Computed values

HSE12s gives the (010) face of Ba2SiO4 (space group No. 11) (8.5 Å thick film) a computed band gap Eg of 4.84 eV. HSE06 hybrid DFT gives Cu at the Zn position (site 3 of 3) in barium palladium zinc germanide (Ba2PdZn4Ge3) (space group No. 21) (1/12 substitution) a near-Fermi-level density of states (DOS, window half-width ≈ 0.4 eV) of 0.219 states/eV per atom. MS0 gives Nb at the W position (next to 6 V and 2 W) in V3W5 intermetallic (space group No. 229) (1/20 substitution) a near-Fermi-level density of states (DOS, window half-width ≈ 0.4 eV) of 0.682 states/eV per atom. r2SCAN meta-GGA gives the (100) face of ZrAg2 intermetallic (space group No. 139) (7.0 Å thick film) an average nearest-neighbor distance of 2.850 angstrom, a geometric slab thickness excluding atomic radii of 5.218 angstrom and a closest atom–atom distance of 2.839 angstrom. HSE06 hybrid DFT gives Cd2TlRbK2Si2S8 (space group No. 16) an average electron effective mass of 0.48 m0. HISS predicts that the (100) surface of YTi2Al4 (space group I4/mmm) (10.3 Å film) has a computed band gap Eg of 0.00 eV. HISS gives the (101) face of platinum palladium germanide (Pt4Pd5Ge4) (space group No. 87) (3.7 Å thick film) a work function Φ of 4.79 eV. BEEF-vdW gives In substituting for Al in AlN (space group P42/mnm) (1 in 32) a substitutional energy of 3.72 eV.